{"formula": "methylated amorphous SiO₂ with 2.8 Si-CH₃/nm² and 1.4 OH/nm² (model of SiOCH)", "case": "reaction O-H* + Mo(NtBu)2(NMe2)2 → O-Mo(NtBu)2(NMe2)* + HNMe2 (Mo(NtBu)2(NMe2)2 = bis(tert-butylimido)bis(dimethylamido)molybdenum), 1.45 nm² cell, gas at 10 Pa", "xc": "transition-state theory on r2SCAN+rVV10", "remark": "this method missed its lab check on sticking probabilities; one patch of a glass that a learned potential made; the slab may have a lower form", "Ea(from adsorbed state, 250 °C) in the Arrhenius rate law [eV]": 0.14, "log10 A (s⁻¹), reaction from the adsorbed state, 250 °C": 12.4, "log10(k/s⁻¹) from the adsorbed state at 250 °C": 11.1, "log10 kr (reverse reaction, kr in s⁻¹) at 250 °C": 6.1, "base-10 logarithm of the reactive sticking coefficient, 250 °C": -0.2}
{"formula": "a-HfO₂ (6.7 OH/nm²) after dissociative adsorption of MoCl₅ into MoCl₄* and Cl*", "case": "reaction MoCl4* + H2 → MoHCl3* + HCl, 1.19 nm² cell, gas at 10 Pa", "xc": "transition-state theory on ωB97M-V//r2SCAN+rVV10", "remark": "not checked against measurements; one patch of a glass that a learned potential made", "Ea(from adsorbed state, 250 °C) in the Arrhenius rate law [eV]": 1.29, "log10(k/s⁻¹) from the adsorbed state at 250 °C": -1.8, "log10 kr (reverse reaction, kr in s⁻¹) at 250 °C": 9.0, "kB T² d ln k_des/dT for the gaseous product at 250 °C [eV]": 0.29, "log10(k_des/s⁻¹) of the gaseous product at 250 °C": 12.3, "base-10 logarithm of the reactive sticking coefficient, 250 °C": -15.1}
{"formula": "amorphous TiO₂ with 4.1×10¹⁴ OH/cm²", "case": "reaction O-H* + Ru(tmm)(CO)3 → O-Ru(CO)3(tmm·H)* (Ru(tmm)(CO)3 = tricarbonyl(trimethylenemethane)ruthenium) at a full inhibitor layer of aniline (bound by aniline + OH* → C6H6N* + H2O; 2.7 per nm²), 1.46 nm² cell, gas at 10 Pa", "xc": "transition-state theory on r2SCAN+rVV10", "remark": "not checked against measurements; an unconfirmed saddle; one patch of a glass that a learned potential made; with estimated vibrations", "Ea(from adsorbed state, 250 °C) in the Arrhenius rate law [eV]": 1.51, "log10 A (s⁻¹), reaction from the adsorbed state, 250 °C": 12.5, "log10(k/s⁻¹) from the adsorbed state at 250 °C": -2.1, "base-10 logarithm of the reactive sticking coefficient, 250 °C": -11.9}
{"formula": "bare (111) face of copper", "case": "reaction C2H5S* + H2O → EtSH + OH* at a full inhibitor layer of ethanethiol (bound by EtSH → C2H5S* + ½ H2; 6.1 per nm²), 1.48 nm² cell, gas at 10 Pa", "xc": "transition-state theory on r2SCAN+rVV10", "remark": "this method missed its lab check on layers' densities and losses; a lower path may exist", "Ea(from adsorbed state, 250 °C) in the Arrhenius rate law [eV]": 0.84, "log10 A (s⁻¹), reaction from the adsorbed state, 250 °C": 9.1, "log10(k/s⁻¹) from the adsorbed state at 250 °C": 1.0, "log10 kr (reverse reaction, kr in s⁻¹) at 250 °C": 12.8, "base-10 logarithm of the reactive sticking coefficient, 250 °C": -15.5}
{"formula": "bare TiN(100) slab", "case": "reaction [CH3S]* + Ru(tmm)(CO)3 → [CH3S]Ru(tmm)(CO)2* + CO (Ru(tmm)(CO)3 = tricarbonyl(trimethylenemethane)ruthenium) at a full inhibitor layer of methanethiol (bound by MeSH → CH3S* + ½ H2; 6.2 per nm²), 1.78 nm² cell, gas at 10 Pa", "xc": "transition-state theory on r2SCAN+rVV10", "remark": "not checked against measurements; an unconfirmed saddle; with estimated vibrations", "Ea(from adsorbed state, 250 °C) in the Arrhenius rate law [eV]": 1.86, "log10 A (s⁻¹), reaction from the adsorbed state, 250 °C": 11.3, "log10(k/s⁻¹) from the adsorbed state at 250 °C": -6.6, "base-10 logarithm of the reactive sticking coefficient, 250 °C": -20.7}
{"formula": "amorphous Al₂O₃ with 7.2×10¹⁴ OH/cm²", "case": "reaction O-[C6H15Si]* + MoCl5 → O-MoCl4* + [C6H15Si]Cl at a full inhibitor layer of butyl(dimethylamino)dimethylsilane (bound by SiMe2(nBu)(NMe2) + H* → SiC6H15* + C2H7N; 2.7 per nm²), 1.11 nm² cell, gas at 10 Pa", "xc": "transition-state theory on rev-vdW-DF2//r2SCAN+rVV10", "remark": "not checked against measurements; an unconfirmed saddle; one patch of a glass that a learned potential made; the slab has a lower form; with estimated vibrations", "Ea(from adsorbed state, 400 °C) in the Arrhenius rate law [eV]": 1.80, "log10(k/s⁻¹) from the adsorbed state at 400 °C": -3.2, "log10 kr (reverse reaction, kr in s⁻¹) at 400 °C": 4.0, "base-10 logarithm of the reactive sticking coefficient, 400 °C": -16.5}
{"formula": "bare Ru(0001)", "case": "reaction HfCp(NMe2)3 → C11H22HfN3* + H* (by C-H scission; HfCp(NMe2)3 = (cyclopentadienyl)tris(dimethylamido)hafnium) at a full inhibitor layer of CF3COOH (bound by CF3COOH → C2O2F3* + ½ H2; 6.3 per nm²), 1.57 nm² cell, gas at 10 Pa", "xc": "transition-state theory on optB88-vdW//r2SCAN+rVV10", "remark": "not checked against measurements; from a constrained structure, not a true saddle; the adsorbed precursor is ionized, so this holds only at about one per cell; the inhibitors move aside, over an unknown barrier; with estimated vibrations", "Ea(from adsorbed state, 250 °C) in the Arrhenius rate law [eV]": 5.30, "log10(k/s⁻¹) from the adsorbed state at 250 °C": -42.7}
{"formula": "amorphous Ta₂O₅ with 4.7×10¹⁴ OH/cm²", "case": "reaction [C6H5N]H* + MoO2Cl2 → [C6H5N]MoOCl2(OH)* at a full inhibitor layer of aniline (bound by aniline + OH* → C6H6N* + H2O; 3.9 per nm²), 1.27 nm² cell, gas at 10 Pa", "xc": "transition-state theory on optB88-vdW//r2SCAN+rVV10", "remark": "not checked against measurements; one patch of a glass that a learned potential made; the slab has a lower form; with estimated vibrations", "Ea(from adsorbed state, 400 °C) in the Arrhenius rate law [eV]": 1.37, "log10(k/s⁻¹) from the adsorbed state at 400 °C": 0.5, "log10 kr (reverse reaction, kr in s⁻¹) at 400 °C": 8.5, "log10 of the site-normalised forward rate (s⁻¹) at 400 °C, reverse step neglected": -8.3}
{"formula": "NH₂/NH-terminated amorphous Si₃N₄ (4.3 NH₂/nm², 4.3 NH/nm²)", "case": "reaction [C5H7O2]* + MoO2Cl2 → Cl* + [C5H7O2]MoO2Cl at a full inhibitor layer of acetylacetone (enol) (bound by Hacac + NH2* → C5H7O2* + NH3; 3.4 per nm²), 1.16 nm² cell, gas at 10 Pa", "xc": "transition-state theory on r2SCAN+rVV10", "remark": "not checked against measurements; a higher saddle may lie on the way; its edge-sharing tetrahedra may be unusually reactive; one patch of a glass that a learned potential made; the slab has a lower form; with estimated vibrations", "Ea(from adsorbed state, 400 °C) in the Arrhenius rate law [eV]": 3.52, "log10 A (s⁻¹), reaction from the adsorbed state, 400 °C": 13.2, "log10(k/s⁻¹) from the adsorbed state at 400 °C": -13.1, "log10 kr (reverse reaction, kr in s⁻¹) at 400 °C": -4.8, "base-10 logarithm of the reactive sticking coefficient, 400 °C": -23.9}
{"formula": "bare (110) face of molybdenum", "case": "reaction [C5H7O2]* + Mo(C6H6)2 → [C5H7O2]Mo(C6H6)* + C6H6 at a full inhibitor layer of acetylacetone (enol) (bound by Hacac → C5H7O2* + ½ H2; 3.3 per nm²), 1.54 nm² cell, gas at 10 Pa", "xc": "transition-state theory on optB88-vdW//r2SCAN+rVV10", "remark": "not checked against measurements; from a constrained structure, not a true saddle; the true top may be higher; with estimated vibrations", "Ea(from adsorbed state, 250 °C) in the Arrhenius rate law [eV]": 1.38, "log10(k/s⁻¹) from the adsorbed state at 250 °C": -1.5}
{"formula": "bare W(110)", "case": "reaction HfCl4 → HfCl3* + Cl* at a full inhibitor layer of 2,2,6,6-tetramethyl-3,5-heptanedione (enol) (bound by Hthd → C11H19O2* + ½ H2; 1.3 per nm²), 1.48 nm² cell, gas at 10 Pa", "xc": "transition-state theory on rev-vdW-DF2//r2SCAN+rVV10", "remark": "not checked against measurements; from a constrained structure, not a true saddle; the top may be a constrained point on the way into the layer; with estimated vibrations", "Ea(from adsorbed state, 250 °C) in the Arrhenius rate law [eV]": 0.85, "log10(k/s⁻¹) from the adsorbed state at 250 °C": 3.9, "log10 kr (reverse reaction, kr in s⁻¹) at 250 °C": -1.1, "base-10 logarithm of the reactive sticking coefficient, 250 °C": -9.2}
{"formula": "amorphous MoO₃ surface bearing 4.1 OH groups per square nanometer, a model of the native oxide on Mo metal", "case": "reaction O-H* + Ru(C6H6)(chd) → O-Ru(C6H6)(chd·H)* (Ru(C6H6)(chd) = (benzene)(1,3-cyclohexadiene)ruthenium), 1.46 nm² cell, gas at 10 Pa", "xc": "transition-state theory on rev-vdW-DF2//r2SCAN+rVV10", "remark": "this method missed its lab check on sticking probabilities; a lower path may exist; from a constrained structure, not a true saddle; its electronic state is in doubt; one patch of a glass that a learned potential made; with estimated vibrations", "Ea(from adsorbed state, 250 °C) in the Arrhenius rate law [eV]": 1.45, "log10(k/s⁻¹) from the adsorbed state at 250 °C": -1.4, "log10 kr (reverse reaction, kr in s⁻¹) at 250 °C": -1.1, "log10 of the site-normalised forward rate (s⁻¹) at 250 °C, reverse step neglected": -3.3}
{"formula": "amorphous WO₃ slab with a surface OH density of 4.1 per nm², modeling the native oxide on tungsten", "case": "reaction O-H* + MoO2Cl2 → O-MoO2Cl* + HCl at a full inhibitor layer of (dimethylamino)trimethylsilane (bound by SiMe3(NMe2) + H* → SiC3H9* + C2H7N; 2.7 per nm²), less one molecule per cell,, 1.46 nm² cell, gas at 10 Pa", "xc": "transition-state theory on rev-vdW-DF2//r2SCAN+rVV10", "remark": "not checked against measurements; one patch of a glass that a learned potential made; with estimated vibrations", "Ea(from adsorbed state, 400 °C) in the Arrhenius rate law [eV]": 1.39, "log10(k/s⁻¹) from the adsorbed state at 400 °C": 2.8, "log10 kr (reverse reaction, kr in s⁻¹) at 400 °C": 9.8, "base-10 logarithm of the reactive sticking coefficient, 400 °C": -10.9}